Simulation summary

Task: estimate the HSE result for BiMoN₃ (space group Ama2, #40) (-1% strain applied along the [100] axis).
Answer: maximum distance from N to its first-shell neighbors 2.094 Å and mean transverse strain ε_trans 0.442 %

Task: estimate the BEEF-vdW result for SnPtSSe₃ (space group Pm, #6).
Answer: cell volume per atom 26 Å³ per atom

Q: What does HSE12 give for Ti₂ZrRuN₄ (space group P-6m2, #187)?
A: The density of states within about 0.2 eV of the Fermi energy is 0.457 states/eV per atom.

Q: What does GGA-PBEsol give for Dy₂Pt₅Si₂ (space group P4/mmm, #123)?
A: The net magnetic moment μ is 1.1 μ_B/atom.

Task: estimate the PET-MAD-S 1.6+D3(BJ) (machine-learned potential) result for Cs₃KAg₂P₂ (space group Pm, #6).
Answer: Hill shear modulus 11.11 GPa, Young's modulus (Voigt–Reuss–Hill average) 28.59 GPa, Poisson's ratio from the Hill-averaged bulk and shear moduli 0.287, polycrystalline longitudinal sound velocity 2.843 km s⁻¹, transverse sound velocity vt of the polycrystalline aggregate 1.554 km s⁻¹ and θD^el 162.0 K

Q: What does MACE-MPA-0 (machine-learned potential) give for VFeCoGa (space group P4₂22, #93)?
A: The incompressibility is 195 GPa.

Q: What does r2SCAN0 give for AgYS₂O₈ (space group C2/m, #12)?
A: The calculated Eg is 6.4 eV.

Task: estimate the CHGNet 0.3.0 (machine-learned potential) result for K₄InBrCl₄ (space group Cm, #8) (ε_biax = +1.2% in the (001) plane).
Answer: strain energy Es 0.686 meV/atom and mean biaxial stress (tension positive) 0.275 GPa

Task: estimate the HSE06+D3 result for C₁₄H₈N₂Se₃ (space group Pca2₁, #29) (at a pressure of 4 GPa).
Answer: calculated Eg 1.9 eV

Task: estimate the GGA-PBEsol result for delafossite CuInO2 (space group R-3m) (+2.25% shear strain between [0001] and [11-20]) (remark: doubtful).
Answer: harmonic mean of the directional hole effective masses 3.063 m₀

Q: What does OFR2 give for CsMg4PAs2 (space group P4/mmm)?
A: The calculated Eg is 1.4 eV.

Q: What does HSE give for Ta₄CoRh (space group F-43m, #216) (remark: not the ground state; doubtful)?
A: The cell volume per atom is 17 Å³ per atom.